Formula; System; Method; Remark; Result
AlMe2Cl adsorbed on Ge(111), with one Cl on each top Ge atom; coverage 0.80 per nm², intact; RPBE-D3//r²SCAN+rVV10; "not checked against measurements; counts from the monomer, though the vapour can be largely dimers"; energy of adsorption, negative when adsorption is favorable -0.33 eV
trimethylaluminum on Si(100)(2×1) with each dimer atom capped by one Cl; coverage 0.85 per nm², intact; HSE06-D3//r²SCAN+rVV10; "not checked against measurements; counts from the monomer, though the vapour can be largely dimers; at best metastable, as a reacted form is lower in r2SCAN+rVV10"; energy of adsorption, negative when adsorption is favorable -0.43 eV
ZrCp(NMe2)3 adsorbed on hydroxylated monoclinic HfO2(-111), with 2.3 terminal OH and 2.3 bridging OH per nm²; coverage 0.76 per nm², intact; RPBE-D3//r²SCAN+rVV10; not checked against measurements; energy of adsorption, negative when adsorption is favorable -1.33 eV
atomic N adsorbed on α-cristobalite SiO2(101) with 4.9 Si-CH3 per nm²; coverage 0.61 per nm²; r²SCAN+rVV10; "not checked against measurements; at best metastable, as a reacted form is lower in r2SCAN+rVV10"; "energy of adsorption, negative when adsorption is favorable -0.11 eV; adsorption energy using one-half the total energy of free N₂ as the zero 4.69 eV"
aniline adsorbed on bare monoclinic ZrO2(-111); coverage 0.75 per nm², intact; RPBE-D3//r²SCAN+rVV10; -; energy of adsorption, negative when adsorption is favorable -1.48 eV
hydrogen atom adsorbed on the clean (101̄0) facet of AlN; coverage 1.08 per nm²; rev-vdW-DF2//r²SCAN+rVV10; not checked against measurements; "energy of adsorption, negative when adsorption is favorable -2.62 eV; adsorption energy using one-half the total energy of free H₂ as the zero -0.19 eV"
adsorbed NH₃ on bare Ir(111); coverage 0.98 per nm², intact; vdW-DF2; the same calculation in r2SCAN+rVV10 missed its lab check; energy of adsorption, negative when adsorption is favorable -0.92 eV
AsH₃ adsorbate on a clean TiSi₂(001) substrate (C54 phase); coverage 0.64 per nm², intact; optB88-vdW; "not checked against measurements; the thin slab distorts; the surface is metastable, as it has a lower form; at best metastable, as a reacted form is lower in r2SCAN+rVV10"; energy of adsorption, negative when adsorption is favorable -0.93 eV
WCl₆ on bare alpha-Al₂O₃(0001); coverage 0.73 per nm², intact; RPBE-D3//r²SCAN+rVV10; "not checked against measurements; at best metastable, as a reacted form is lower in r2SCAN+rVV10"; energy of adsorption, negative when adsorption is favorable -1.01 eV
cyclo[C(CH₂CH₃)(SiCl₃)CHCHCHCH] ring adsorbed on Si-terminated IrSi(011) (b < a < c setting); -; r²SCAN+rVV10//rev-vdW-DF2; the same calculation in rev-vdW-DF2 missed its lab check; "E_ad (negative = bound) -2.22 eV; formation energy (gas-phase reference states: CH₄, SiH₄, HCl, H₂) 3.25 eV"
MoF₅/Mo₅Si₃(110) (Si-terminated); -; rev-vdW-DF2; "this method missed its lab check; some starts fell apart, so it may be short-lived"; "E_ad (negative = bound) -2.60 eV; formation energy referenced to solid Mo and gas-phase HF and H₂ -3.22 eV"
Hf(NMe2)4 adsorbed on Si0.5Ge0.5(100)-(2×1), with one H on each dimer atom; coverage 0.82 per nm², intact; rev-vdW-DF2//r²SCAN+rVV10; "not checked against measurements; one random arrangement of the alloy"; energy of adsorption, negative when adsorption is favorable -0.62 eV
AsH₃ on clean Cu₂O(111); coverage 0.81 per nm², intact; rev-vdW-DF2//r²SCAN+rVV10; "not checked against measurements; distant slab atoms move, so it may depend on the cell's size; the surface is metastable, as it has a lower form"; energy of adsorption, negative when adsorption is favorable -1.17 eV
Mo(C₆H₆)₂ on a (2×2)-O overlayer at hcp hollows on Ru(0001), θ_O = 1/4 ML; coverage 0.99 per nm², intact; vdW-DF2; "not checked against measurements; at best metastable, as a reacted form is lower in r2SCAN+rVV10"; energy of adsorption, negative when adsorption is favorable -1.18 eV
SiPh(OMe)3 adsorbed on bare Mo(110); coverage 0.65 per nm², intact; rev-vdW-DF2; the same calculation in r2SCAN+rVV10 missed its lab check; energy of adsorption, negative when adsorption is favorable -4.17 eV
N₂* on O-precovered Rh(111), 9.9 O nm⁻²; 1.01 nm² cell; r²SCAN+rVV10//rev-vdW-DF2; "the same calculation in rev-vdW-DF2 missed its lab check on clean surfaces; the search may have missed a lower arrangement of the layer; the slab's lower magnetic state isn't used"; E_ad (negative = bound) -0.17 eV
MoCl₅* on Si-terminated tetragonal MoSi₂(112) precovered with 16.9 Si*/nm²; 1.24 nm² cell; RPBE//rev-vdW-DF2; "the same calculation in rev-vdW-DF2 missed its lab check on clean surfaces; the surface itself rearranges; the layer rearranges into a lower form than its reference; the layer has a lower arrangement that the search missed"; E_ad (negative = bound) -1.82 eV
atomic O adsorbed on amorphous Si3N4 with 4.3 NH2 and 4.3 NH per nm²; coverage 0.86 per nm²; r²SCAN+rVV10; "not checked against measurements; one small patch, and a learned potential made the glass; the surface is metastable, as it has a lower form; a bond of the surface opens"; "energy of adsorption, negative when adsorption is favorable -3.48 eV; adsorption energy using one-half the total energy of free O₂ as the zero -0.65 eV"
tBuCOOH adsorbed on 4H-SiC(0001), with one OH on each top Si atom; coverage 1.02 per nm², intact; ωB97M-V//r²SCAN+rVV10; "not checked against measurements; an idealized termination"; energy of adsorption, negative when adsorption is favorable -0.74 eV